| Formula | Symmetry | Theory | Result |
|---|---|---|---|
| Hf4Bi3S | Pmmn, #59 | r2SCAN+rVV10 | field gradient Vzz (S) -1.46 ×10²¹ V/m²; field gradient's asymmetry (S) 0.64; quadrupole coupling size (S) 2.46 MHz; highest NQR line (S) 1.31 MHz |
| Cs2Rh3S4 | Fmmm, #69 | r2SCAN+rVV10 | field gradient Vzz (Cs) -4.81 ×10²¹ V/m²; field gradient's asymmetry (Cs) 0.19; quadrupole coupling size (Cs) 0.399 MHz; highest NQR line (Cs) 0.085 MHz; field gradient Vzz (S) -4.68 ×10²¹ V/m²; field gradient's asymmetry (S) 0.05 |
| Na2TlIn6 | R-3m, #166 | r2SCAN | field gradient Vzz (Na) 0.19 ×10²¹ V/m²; field gradient's asymmetry (Na) 0.00; quadrupole coupling size (Na) 0.482 MHz; highest NQR line (Na) 0.241 MHz; field gradient Vzz (Tl) -4.01 ×10²¹ V/m²; field gradient's asymmetry (Tl) 0.00 |
| C16H10CuF6N2O2 | P-1, #2 | r2SCAN+rVV10 | field gradient Vzz (Cu) -6.71 ×10²¹ V/m²; field gradient's asymmetry (Cu) 0.46; quadrupole coupling size (Cu) 35.7 MHz; highest NQR line (Cu) 18.5 MHz |
| ZrAuZn4 | P6/mmm | r2SCAN | field gradient Vzz (Zr) -7.53 ×10²¹ V/m²; field gradient's asymmetry (Zr) 0.00; quadrupole coupling size (Zr) 32.1 MHz; highest NQR line (Zr) 9.62 MHz; field gradient Vzz (Zn) 5.19 ×10²¹ V/m²; field gradient's asymmetry (Zn) 0.00 |
| C18H48Ge4Si | R3 | r2SCAN+rVV10 | field gradient Vzz (Si) 2.96 ×10²¹ V/m²; field gradient's asymmetry (Si) 0.00 |
| FrGdW2O8 | C2/c, #15 | r2SCAN+U | field gradient Vzz (Fr) 11.0 ×10²¹ V/m²; field gradient's asymmetry (Fr) 0.43; field gradient Vzz (Gd) 11.2 ×10²¹ V/m²; field gradient's asymmetry (Gd) 0.85; quadrupole coupling size (Gd) 345 MHz; highest NQR line (Gd) 192 MHz |
| SrPtSbO6 | P312, #149 | r2SCAN | field gradient Vzz (Sr) -5.76 ×10²¹ V/m²; field gradient's asymmetry (Sr) 0.00; quadrupole coupling size (Sr) 42.5 MHz; highest NQR line (Sr) 7.08 MHz; field gradient Vzz (Sb) 6.61 ×10²¹ V/m²; field gradient's asymmetry (Sb) 0.00 |
| Y4C2SbS | P-6m2, #187 | r2SCAN | field gradient Vzz (C) 0.34 ×10²¹ V/m²; field gradient's asymmetry (C) 0.00; field gradient Vzz (Sb) -33.8 ×10²¹ V/m²; field gradient's asymmetry (Sb) 0.00; quadrupole coupling size (Sb) 444 MHz; highest NQR line (Sb) 133 MHz |
| MoSe4Br | P-1 | r2SCAN+rVV10 | field gradient Vzz (Mo) 2.40 ×10²¹ V/m²; field gradient's asymmetry (Mo) 0.83; quadrupole coupling size (Mo) 1.28 MHz; highest NQR line (Mo) 0.347 MHz; field gradient Vzz (Br) 28.7 ×10²¹ V/m²; field gradient's asymmetry (Br) 0.33 |
| Na2Li2SeS | P4mm | r2SCAN | field gradient Vzz (S) -0.035 ×10²¹ V/m²; field gradient's asymmetry (S) 0.00; quadrupole coupling size (S) 0.059 MHz; highest NQR line (S) 0.030 MHz |
| BaCaGaGe | Amm2, #38 | r2SCAN | field gradient Vzz (Ba) 3.80 ×10²¹ V/m²; field gradient's asymmetry (Ba) 0.90; quadrupole coupling size (Ba) 21.7 MHz; highest NQR line (Ba) 12.2 MHz; field gradient Vzz (Ca) 1.97 ×10²¹ V/m²; field gradient's asymmetry (Ca) 0.59 |
| In3GaBi | P21/m, #11 | r2SCAN+rVV10 | field gradient Vzz (Ga) 4.43 ×10²¹ V/m²; field gradient's asymmetry (Ga) 0.42; quadrupole coupling size (Ga) 18.3 MHz; highest NQR line (Ga) 9.42 MHz; field gradient Vzz (Bi) -14.8 ×10²¹ V/m²; field gradient's asymmetry (Bi) 0.95 |
| Hf6Ni2S | C2/m, #12 | r2SCAN | field gradient Vzz (Ni) 6.37 ×10²¹ V/m²; field gradient's asymmetry (Ni) 0.26; quadrupole coupling size (Ni) 25.0 MHz; highest NQR line (Ni) 12.6 MHz; field gradient Vzz (S) -0.95 ×10²¹ V/m²; field gradient's asymmetry (S) 0.99 |
| UAs2S6 | P42/m, #84 | r2SCAN+rVV10 | field gradient Vzz (U) 21.9 ×10²¹ V/m²; field gradient's asymmetry (U) 0.00; field gradient Vzz (As) -13.5 ×10²¹ V/m²; field gradient's asymmetry (As) 0.00; quadrupole coupling size (As) 102 MHz; highest NQR line (As) 50.8 MHz |
| AsTe | I4/mmm, #139 | r2SCAN+rVV10 | field gradient Vzz (As) -6.88 ×10²¹ V/m²; field gradient's asymmetry (As) 0.00; quadrupole coupling size (As) 51.8 MHz; highest NQR line (As) 25.9 MHz; field gradient Vzz (Te) 5.26 ×10²¹ V/m²; field gradient's asymmetry (Te) 0.00 |